At the transition-state theory on rev-vdW-DF2//r2SCAN+rVV10 level, HfCl4 adsorbed on a full inhibitor layer of p-toluidine (bound by toluidine → C7H8N* + ½ H2; 2.0 per nm²) on clean tungsten (110) surface (in-plane cell area 1.48 nm²) (remark: not checked against measurements; with estimated vibrations) shows a molecular desorption activation energy from the local Arrhenius slope at 250 °C of 1.10 eV, a log10 of the molecular desorption rate constant in s⁻¹ at 150 °C of 5.2, a log10 of the molecular desorption rate constant in s⁻¹ at 250 °C of 7.7 and a log10 of the molecular desorption rate constant in s⁻¹ at 350 °C of 9.4.
At the transition-state theory on r2SCAN+rVV10 level, bis(ethylbenzene)molybdenum adsorbed on clean molybdenum (110) surface (in-plane cell area 1.12 nm²) (remark: a structure isn't fully relaxed; crowded by its periodic images; the adsorbed molecule has a nearly broken bond) shows a molecular desorption activation energy from the local Arrhenius slope at 250 °C of 4.24 eV, a log10(A_des / s⁻¹) for molecular desorption at 250 °C of 20.0, a log10 of the molecular desorption rate constant in s⁻¹ at 150 °C of -30.6, a log10 of the molecular desorption rate constant in s⁻¹ at 250 °C of -20.9, a log10 of the molecular desorption rate constant in s⁻¹ at 350 °C of -14.4 and a log10 of the molecular desorption rate constant in s⁻¹ at 450 °C of -9.7.
At the transition-state theory on r2SCAN+rVV10 level, butylphosphonic acid adsorbed on amorphous SiO2 with 4.1×10¹⁴ OH/cm² (in-plane cell area 1.45 nm²) (remark: not checked against measurements; one patch of a glass that a learned potential made; the slab has a lower form) shows a molecular desorption activation energy from the local Arrhenius slope at 250 °C of 1.54 eV, a log10(A_des / s⁻¹) for molecular desorption at 250 °C of 20.7, a log10 of the molecular desorption rate constant in s⁻¹ at 150 °C of 2.3, a log10 of the molecular desorption rate constant in s⁻¹ at 250 °C of 5.8, a log10 of the molecular desorption rate constant in s⁻¹ at 350 °C of 8.2 and a log10 of the molecular desorption rate constant in s⁻¹ at 450 °C of 9.9.
At the transition-state theory on r2SCAN+rVV10 level, tetrakis(dimethylamido)molybdenum adsorbed on a full inhibitor layer of acetic acid (bound by AcOH + NH2* → C2H3O2* + NH3; 4.3 per nm²) on a-Si3N4 surface bearing 4.3 NH2 groups and 4.3 NH groups per nm² (in-plane cell area 1.16 nm²) (remark: not checked against measurements; one patch of a glass that a learned potential made; the slab has a lower form; with estimated vibrations) shows a molecular desorption activation energy from the local Arrhenius slope at 250 °C of 0.58 eV, a log10(A_des / s⁻¹) for molecular desorption at 250 °C of 18.6, a log10 of the molecular desorption rate constant in s⁻¹ at 150 °C of 11.7 and a log10 of the molecular desorption rate constant in s⁻¹ at 250 °C of 13.0.
According to transition-state theory on r2SCAN+rVV10, dichlorobis(cyclopentadienyl)hafnium adsorbed on clean ruthenium (0001) surface (in-plane cell area 1.01 nm²) has a molecular desorption activation energy from the local Arrhenius slope at 250 °C of 2.08 eV, a log10(A_des / s⁻¹) for molecular desorption at 250 °C of 18.2, a log10 of the molecular desorption rate constant in s⁻¹ at 150 °C of -6.6, a log10 of the molecular desorption rate constant in s⁻¹ at 250 °C of -1.8, a log10 of the molecular desorption rate constant in s⁻¹ at 350 °C of 1.4 and a log10 of the molecular desorption rate constant in s⁻¹ at 450 °C of 3.7.
At the transition-state theory on ωB97M-V//r2SCAN+rVV10 level, isopropanol adsorbed on amorphous Al2O3 with 7.2×10¹⁴ OH/cm² (in-plane cell area 1.11 nm²) (remark: not checked against measurements; one patch of a glass that a learned potential made; the slab has a lower form) shows a molecular desorption activation energy from the local Arrhenius slope at 250 °C of 1.14 eV, a log10 of the molecular desorption rate constant in s⁻¹ at 150 °C of 3.7, a log10 of the molecular desorption rate constant in s⁻¹ at 250 °C of 6.3, a log10 of the molecular desorption rate constant in s⁻¹ at 350 °C of 8.0 and a log10 of the molecular desorption rate constant in s⁻¹ at 450 °C of 9.3.
At the transition-state theory on rev-vdW-DF2//r2SCAN+rVV10 level, (cyclopentadienyl)tris(dimethylamido)hafnium adsorbed on a full inhibitor layer of trichloro(propyl)silane (bound by Si(nPr)Cl3 + H* → SiC3H7Cl2* + HCl; 2.5 per nm²), less one molecule per cell, on amorphous HfO2 with 6.7×10¹⁴ OH/cm² (in-plane cell area 1.19 nm²) (remark: not checked against measurements; one patch of a glass that a learned potential made; with estimated vibrations) shows a molecular desorption activation energy from the local Arrhenius slope at 250 °C of 0.86 eV, a log10 of the molecular desorption rate constant in s⁻¹ at 150 °C of 8.9, a log10 of the molecular desorption rate constant in s⁻¹ at 250 °C of 10.9 and a log10 of the molecular desorption rate constant in s⁻¹ at 350 °C of 12.2.
At the transition-state theory on r2SCAN+rVV10 level, RuO4 adsorbed on a full inhibitor layer of CF3COOH (bound by CF3COOH → C2O2F3* + ½ H2; 5.6 per nm²), less one molecule per cell, on clean TiN(100) surface (in-plane cell area 1.78 nm²) (remark: not checked against measurements; with estimated vibrations) shows a molecular desorption activation energy from the local Arrhenius slope at 250 °C of 4.27 eV, a log10(A_des / s⁻¹) for molecular desorption at 250 °C of 17.8, a log10 of the molecular desorption rate constant in s⁻¹ at 150 °C of -33.1, a log10 of the molecular desorption rate constant in s⁻¹ at 250 °C of -23.3 and a log10 of the molecular desorption rate constant in s⁻¹ at 350 °C of -16.8.
According to transition-state theory on optB88-vdW//r2SCAN+rVV10, tricarbonyl(trimethylenemethane)ruthenium adsorbed on a full inhibitor layer of butanal (bound by butanal → C4H7O* + H*; 3.8 per nm²) on bare C54 TiSi2(001) surface (in-plane cell area 1.57 nm²) (remark: not checked against measurements; the inhibitors move aside, over an unknown barrier; the slab has a lower form; with estimated vibrations) has a molecular desorption activation energy from the local Arrhenius slope at 250 °C of 0.79 eV, a log10 of the molecular desorption rate constant in s⁻¹ at 150 °C of 8.1, a log10 of the molecular desorption rate constant in s⁻¹ at 250 °C of 10.0 and a log10 of the molecular desorption rate constant in s⁻¹ at 350 °C of 11.2.
According to transition-state theory on rev-vdW-DF2//r2SCAN+rVV10, bis(ethylcyclopentadienyl)ruthenium adsorbed on a full inhibitor layer of trichloro(propyl)silane (bound by Si(nPr)Cl3 → SiC3H7Cl2* + Cl*; 2.0 per nm²), less one molecule per cell, on clean copper (111) surface (in-plane cell area 1.48 nm²) (remark: not checked against measurements; with estimated vibrations) has a molecular desorption activation energy from the local Arrhenius slope at 250 °C of 0.95 eV, a log10 of the molecular desorption rate constant in s⁻¹ at 150 °C of 6.9, a log10 of the molecular desorption rate constant in s⁻¹ at 250 °C of 9.1 and a log10 of the molecular desorption rate constant in s⁻¹ at 350 °C of 10.5.